{"formula": "gaseous SiMe2Cl", "case": "name: chlorodimethylsilicon", "xc": "CCSD(T)//ωB97X-D3(BJ)", "remark": "not checked against measurements", "first vertical ionization energy [eV]": 7.87, "adiabatic ionisation potential (AIP) [eV]": 6.73, "E(neutral) − E(anion) with both at the neutral equilibrium geometry [eV]": 0.80, "vertical detachment energy of the anion [eV]": 2.24}
{"formula": "gaseous SnCl(NH2)", "case": "name: amidochlorotin", "xc": "ωB97M-V//ωB97X-D3(BJ)", "remark": "not checked against measurements", "first vertical ionization energy [eV]": 9.69, "adiabatic ionisation potential (AIP) [eV]": 9.04, "E(neutral) − E(anion) with both at the neutral equilibrium geometry [eV]": 0.45, "electron affinity E(optimized neutral) − E(optimized anion) [eV]": 0.84, "vertical detachment energy of the anion [eV]": 1.42}
{"formula": "gaseous SeMe2", "case": "name: dimethylselenium", "xc": "B2GP-PLYP-D3(BJ)//ωB97X-D3(BJ)", "first vertical ionization energy [eV]": 8.27}
{"formula": "gaseous TaO2F", "case": "name: fluorodioxotantalum", "xc": "ωB97M-V//ωB97X-D3(BJ)", "remark": "not checked against measurements", "first vertical ionization energy [eV]": 10.88, "adiabatic ionisation potential (AIP) [eV]": 10.55, "E(neutral) − E(anion) with both at the neutral equilibrium geometry [eV]": 2.58, "electron affinity E(optimized neutral) − E(optimized anion) [eV]": 2.69, "vertical detachment energy of the anion [eV]": 2.89}
{"formula": "gaseous ScCl3(SMe2)", "case": "name: trichloro(dimethyl sulfide)scandium", "xc": "B2GP-PLYP-D3(BJ)//ωB97X-D3(BJ)", "remark": "not checked against measurements", "first vertical ionization energy [eV]": 10.70, "adiabatic ionisation potential (AIP) [eV]": 9.56, "E(neutral) − E(anion) with both at the neutral equilibrium geometry [eV]": -0.01, "electron affinity E(optimized neutral) − E(optimized anion) [eV]": 0.67, "vertical detachment energy of the anion [eV]": 1.24}
{"formula": "gaseous TMDSO", "case": "name: 1,1,3,3-tetramethyldisiloxane", "xc": "PBE0-D3(BJ)//ωB97X-D3(BJ)", "first vertical ionization energy [eV]": 9.67, "adiabatic ionisation potential (AIP) [eV]": 9.22}
{"formula": "gaseous CuCl(CNMe)", "case": "name: chloro(methyl isocyanide)copper", "xc": "PBE0-D3(BJ)//ωB97X-D3(BJ)", "remark": "not checked against measurements; the double hybrid and the other functionals disagree", "first vertical ionization energy [eV]": 8.94, "adiabatic ionisation potential (AIP) [eV]": 8.87}
{"formula": "gaseous AlH2(OSiMe3)", "case": "name: dihydrido(trimethylsiloxo)aluminium", "xc": "ωB97M-V//ωB97X-D3(BJ)", "remark": "not checked against measurements", "first vertical ionization energy [eV]": 10.04, "adiabatic ionisation potential (AIP) [eV]": 9.13, "electron affinity E(optimized neutral) − E(optimized anion) [eV]": 0.11, "vertical detachment energy of the anion [eV]": 1.04}
{"formula": "gaseous GaCl3(NH3)", "case": "name: amminetrichlorogallium", "xc": "ωB97M-V//ωB97X-D3(BJ)", "remark": "not checked against measurements", "first vertical ionization energy [eV]": 11.08, "adiabatic ionisation potential (AIP) [eV]": 10.25, "E(neutral) − E(anion) with both at the neutral equilibrium geometry [eV]": 0.04, "adiabatic electron affinity (anion is a weakly bound complex of fragments) [eV]": 0.89, "vertical detachment energy of the anion (weakly bound fragments) [eV]": 3.49}
{"formula": "gaseous MgClI", "case": "name: chloroiodomagnesium", "xc": "B2GP-PLYP-D3(BJ)//ωB97X-D3(BJ)", "first vertical ionization energy [eV]": 9.92}
{"formula": "gaseous GaH3(C2H4)", "case": "name: (ethylene)trihydridogallium", "xc": "B2GP-PLYP-D3(BJ)//ωB97X-D3(BJ)", "remark": "not checked against measurements", "first vertical ionization energy [eV]": 10.42, "adiabatic IE with rearrangement upon ionization [eV]": 7.92, "electron affinity E(optimized neutral) − E(optimized anion) [eV]": 0.47, "vertical detachment energy of the anion [eV]": 1.83}
{"formula": "gaseous Sb(vinyl)3", "case": "name: trivinylantimony", "xc": "B2GP-PLYP-D3(BJ)//ωB97X-D3(BJ)", "remark": "not checked against measurements", "first vertical ionization energy [eV]": 8.42, "adiabatic IE with rearrangement upon ionization [eV]": 6.65}